DFT results

Cu3Au2Ga2 in C2/m
functional: DFT (r2SCAN)
ε$_2$^inter(0.5 eV): 81
ε$_2$^inter(0.75 eV): 67
ε$_2$^inter(1 eV): 47
ε$_2$^inter(1.25 eV): 32
ε$_2$^inter(1.5 eV): 22
ε$_2$^inter(2 eV): 15

LaTiPO in P4/nmm
functional: DFT (r2SCAN)
ε$_2$^inter(0.5 eV): 4.6
ε$_2$^inter(0.75 eV): 13
ε$_2$^inter(1 eV): 4.8
ε$_2$^inter(1.25 eV): 3.7
ε$_2$^inter(1.5 eV): 4.2
ε$_2$^inter(2 eV): 2.4

Sr$_2$Pd$_3$Sn$_4$ in Fmmm
functional: DFT (r2SCAN)
ε$_2$^inter(3 eV): 8.9
ε$_2$^inter(5 eV): 5.5

Zr$_2$Pd$_9$Cu in P4/mmm
functional: DFT (r2SCAN)
ε$_2$^inter(0.5 eV): 49
ε$_2$^inter(0.75 eV): 40
ε$_2$^inter(1 eV): 18
ε$_2$^inter(1.25 eV): 14
ε$_2$^inter(1.5 eV): 18
ε$_2$^inter(2 eV): 36